{"formula": "orthorhombic CsK₂AgBr₄", "sg": "Cmcm", "xc": "r2SCAN+rVV10", "hole mass (along c) [m_e]": 1.5, "hole mass (along a) [m_e]": 3.0, "hole mass (along b) [m_e]": 42}
{"formula": "tetragonal Ni₁₂CuZn₃", "sg": "P4/mmm", "xc": "r2SCAN + SOC", "orbital moments (spins along c, Cu) [μB]": 0.004, "orbital moments (spins along a, Cu) [μB]": 0.005}
{"formula": "orthorhombic NaTi₃F₁₀", "sg": "Fdd2", "xc": "r2SCAN+U", "other spins edge below the valence band top [eV]": 4.30, "other spins edge above the conduction band bottom [eV]": 0.67}
{"formula": "Y5Sb4Se", "sg": "Immm", "xc": "r2SCAN+rVV10", "field gradient Vzz (Se) [×10²¹ V/m²]": -2.15, "field gradient's asymmetry (Se)": 0.88}
{"formula": "hexagonal Tc₃Ru", "sg": "P6₃/mmc", "xc": "r2SCAN", "wavelength (dip in reflectance) [nm]": 570, "reflectance (dip in reflectance) [%]": 60}
{"formula": "C24H42Br2N2S2Si2", "sg": "P-1", "xc": "HSE06", "calculated band gap [eV]": 3.42}
{"formula": "cubic RhSnBi", "sg": "F4̄3m", "xc": "r2SCAN", "reflectance (450 nm) [%]": 42, "reflectance (550 nm) [%]": 56, "reflectance (633 nm) [%]": 60, "reflectance (650 nm) [%]": 60}
{"formula": "orthorhombic NbVNiIr", "sg": "Pmmm", "xc": "r2SCAN", "net magnetic moment [μB/atom]": 0.00}
{"formula": "KNb2PS10", "sg": "Pca21", "xc": "r2SCAN+rVV10", "field gradient Vzz (K) [×10²¹ V/m²]": -1.51, "field gradient's asymmetry (K)": 0.73, "quadrupole coupling size (K) [MHz]": 2.20, "highest NQR line (K) [MHz]": 1.19, "field gradient Vzz (P) [×10²¹ V/m²]": -2.76, "field gradient's asymmetry (P)": 0.69}
{"formula": "monoclinic K₃Cu₃Ta₂S₈", "sg": "C2/c", "xc": "r2SCAN+rVV10", "bulk over shear modulus": 1.89, "longitudinal sound speed [km/s]": 3.01, "transverse sound speed [km/s]": 1.68, "mean sound speed [km/s]": 1.87, "Debye temperature [K]": 192, "minimum lattice thermal conductivity [W/(m K)]": 0.42}
{"formula": "tetragonal Cu₄Ag₃", "sg": "I4/mmm", "xc": "r2SCAN", "bulk modulus [GPa]": 128}
{"formula": "monoclinic Sb₃Br₂F₁₆", "sg": "C2/c", "xc": "r2SCAN+rVV10", "electrons per atom (filled shells, F 2p)": 5.6, "band centre from the valence band top (filled shells, F 2p) [eV]": -3.67}
{"formula": "tetragonal CsNa₂PS₄", "sg": "I4̄2m", "xc": "r2SCAN+rVV10", "electron mass (in the ab plane) [m_e]": 0.94, "electron mass (along c) [m_e]": 0.56}
{"formula": "tetragonal Mg₄MoRh₅", "sg": "P4/mmm", "xc": "r2SCAN", "states at the Fermi level per eV per atom of its element (Mo 4d)": 1.29, "states at the Fermi level per eV per atom of its element (Rh 4d)": 0.56}
{"formula": "monoclinic ZnInGaTe₂Se₂", "sg": "C2", "xc": "r2SCAN+rVV10 shifted to the HSE06 gap", "calculated onset above band gap [eV]": 0.26, "onset of direct absorption at 10 per μm [eV]": 2.75, "direct absorption at 589 nm [per μm]": 1.7, "efficiency of an ideal solar cell 0.5 μm thick by direct absorption [%]": 21.4}
{"formula": "Mg2ZrCo9", "sg": "R-3m", "xc": "r2SCAN", "site moments (Mg) [μB]": -0.10, "site moments (Zr) [μB]": -0.46}
{"formula": "Fe6RhPt", "sg": "P4/mmm", "xc": "r2SCAN", "resistivity times mean free path along worst axis [×10⁻¹⁶ Ω m²]": 13.0, "spin polarisation of current [%]": 67}
{"formula": "monoclinic Pt₅Zn", "sg": "C2/m", "xc": "r2SCAN", "permittivity at 633 nm (ε1)": -19, "permittivity at 633 nm (ε2)": 22}
{"formula": "triclinic C₁₄H₃₈N₄NiO₁₀", "sg": "P1̄", "xc": "r2SCAN+rVV10", "shear modulus [GPa]": 6.1, "Young's modulus [GPa]": 16.5, "Poisson ratio": 0.35, "density [g/cm³]": 1.54, "hydrostatic bulk modulus [GPa]": 17.5, "universal anisotropy index": 3.3}
{"formula": "Pt6Zn5Si", "sg": "Immm", "xc": "r2SCAN", "plasma frequency [eV]": 6.44, "rms Fermi velocity [×10⁵ m/s]": 11.2, "resistivity times mean free path [×10⁻¹⁶ Ω m²]": 13.8, "lowest plasma frequency [eV]": 5.29, "highest plasma frequency [eV]": 7.74, "resistivity times mean free path along best axis [×10⁻¹⁶ Ω m²]": 9.41}
{"formula": "tetragonal Sc₂CoIn", "sg": "P4/mmm", "xc": "r2SCAN", "bulk modulus [GPa]": 85}
{"formula": "La6Mg23Te", "sg": "Fm-3m", "xc": "r2SCAN", "reflectance (450 nm) [%]": 60, "reflectance (550 nm) [%]": 68, "reflectance (633 nm) [%]": 68, "reflectance (650 nm) [%]": 68}
{"formula": "orthorhombic CaYPdPt", "sg": "Amm2", "xc": "r2SCAN", "plasma frequency [eV]": 4.16, "rms Fermi velocity [×10⁵ m/s]": 5.94, "resistivity times mean free path [×10⁻¹⁶ Ω m²]": 17.8, "lowest plasma frequency [eV]": 3.50, "highest plasma frequency [eV]": 4.85, "resistivity times mean free path along best axis [×10⁻¹⁶ Ω m²]": 13.6}
{"formula": "Zr2MoGa", "sg": "P4/mmm", "xc": "r2SCAN", "plasma frequency [eV]": 4.06, "rms Fermi velocity [×10⁵ m/s]": 4.55, "resistivity times mean free path [×10⁻¹⁶ Ω m²]": 14.3, "lowest plasma frequency [eV]": 3.15, "highest plasma frequency [eV]": 4.44, "resistivity times mean free path along best axis [×10⁻¹⁶ Ω m²]": 11.9}